According to PBEsol ΔSCF on r2SCAN+rVV10 geometries, a surface Mg atom (bonded to 5 O, and to N of the adsorbate; 0.3 Å above the adsorbate-free surface's top heavy atom) beside the adsorbed product of the step SiMe3(NMe2) → SiMe3* + NMe2* on bare MgO(100) (coverage 0.71 per nm²) (remark: its lab check passed, but had no case like this; the product may have lower forms) has a Mg 2p3/2 core-level shift with respect to the substrate line of 0.05 eV.